Computed values

Q: What does MACE-MPA-0 (machine-learned potential) give for orthorhombic La₂AlSi [Amm2]?
A: The lowest zone-center optical phonon frequency (negative if imaginary) is 69.80 cm^-1.

Task: estimate the DFT (LDA) result for monoclinic PbSnSeTe [P2₁/m].
Answer: computed energy gap 0.00 eV

Q: What does DFT-r2SCAN give for cubic MnIrCoGe [F4̄3m] (P = 3 GPa)?
A: The atomic volume is 12.8 A^3/atom.

Q: What does PET-OMat-S (machine-learned potential) give for LuAu4In [Cmmm] (remark: without LO-TO splitting)?
A: The maximum zone-center phonon frequency (no LO-TO splitting) is 133 cm^-1.

Q: What does OFR2 give for cubic IrPSe [P2₁3]?
A: The electron band mass is 0.62 mₑ.

Task: estimate the DFT-r2SCAN result for ScPd2Zn [P4/mmm].
Answer: computed energy gap 0.00 eV

Q: What does PET-OMat-S (machine-learned potential) give for monoclinic Sc₃Co₆Cd₂In [C2/m]?
A: The B_0 is 118 GPa.

Q: What does PET-OMAD-S (machine-learned potential) give for cubic Sr₂GaPO₆ [Fm3̄m]?
A: The lowest zone-center optical phonon frequency (negative if imaginary) is 115.8 cm^-1, the average lattice thermal conductivity at room temperature is 7.837 W m-1 K-1 and the direction-averaged lattice contribution to the thermal conductivity at room temperature with every element isotopically pure is 7.875 W m-1 K-1.

Task: estimate the rigid-ion Morse (force field) result for rhombohedral ZnZrO₃ [R3̄] (remark: without LO-TO splitting).
Answer: maximum zone-center phonon frequency (no LO-TO splitting) 787 cm^-1

Task: estimate the vdW-DF2 result for hexagonal ordered Ga₀.₅Al₀.₅Se [P6̄m2].
Answer: B_0 25 GPa

Q: What does MVS give for tetragonal Mg₂AgAlTe₄ [I4̄2m]?
A: The computed energy gap is 3.06 eV.

Task: estimate the HSEsol+SOC result for ScHfP2 [R-3m].
Answer: near-Fermi-level density of states (DOS, window half-width ≈ 0.2 eV) 0.303 states/eV per atom and mean magnitude of the group velocity on the Fermi surface 7.890 10⁵ m/s

Task: estimate the MACE-MPA-0 (machine-learned potential) result for orthorhombic Ta₂TiW₃ [Cmmm].
Answer: B_0 245 GPa

Q: What does DFT-PBEsol give for Mg3CdTeS3 [R3m] (+0.5% uniaxial strain along [11-20])?
A: The computed energy gap is 1.54 eV.

Task: estimate the DFT-r2SCAN result for orthorhombic TaPdIn [Cmcm].
Answer: ρ_calc 12.60 g/cm^3, mean distance to the closest neighbouring atom 2.756 angstrom, lattice constant a 4.334 angstrom, unit cell dimension b 11.63 angstrom, unit-cell parameter c 4.203 angstrom and average of the 13 shortest interatomic distances from the Ta site 3.008 angstrom

Task: estimate the DFT-HSE06 result for rhombohedral CSi₇ [R3] (remark: doubtful: the cells may differ in a second way, such as a distortion that only some of them made, so their differences needn't come from the stated change).
Answer: near-Fermi-level density of states (DOS, window half-width ≈ 0.2 eV) 0.096 states/eV per atom

Q: What does HISS give for cubic CuAl [Pm3̄m] ((001) biaxial strain, ε_∥ = +2.4%, ε_⊥ = 0) (remark: doubtful)?
A: The total energy per atom referenced to zero strain is 10.17 meV per atom.

Q: What does GFN1-xTB (tight binding) give for orthorhombic B₃NP₂ [Imm2] (+2.4% [001] uniaxial strain)?
A: The atomic volume is 9.9 A^3/atom.

Task: estimate the BEEF-vdW result for orthorhombic Cs₂K₂Cu₃Ag [Pmm2].
Answer: computed energy gap 0.00 eV

Task: estimate the TM result for rhombohedral Y₂PbSnO₆ [R3̄].
Answer: computed energy gap 3.14 eV

Task: estimate the DD-PBE0 result for hexagonal NaAlAsH [P6₃mc].
Answer: computed min. direct gap 3.559 eV

Task: estimate the PET-OMAD-S (machine-learned potential) result for rhombohedral Hg₇S₂Se₃Te₂ [R3m].
Answer: shear modulus (VRH average) 12.39 GPa, Hill-averaged Young's modulus 34.20 GPa, c11 67.60 GPa, c12 37.58 GPa, c13 35.22 GPa and c33 77.73 GPa

Task: estimate the MACE-MPA-0 (machine-learned potential) result for orthorhombic ordered ScP₀.₂₅Sb₀.₇₅ [Cmmm].
Answer: lowest zone-center optical phonon frequency (negative if imaginary) 71.53 cm^-1

Task: estimate the MACE-MPA-0 (machine-learned potential) result for monoclinic Sr₂SiO₄ [P2₁/m] (P = 4 GPa).
Answer: atomic volume 14.5 A^3/atom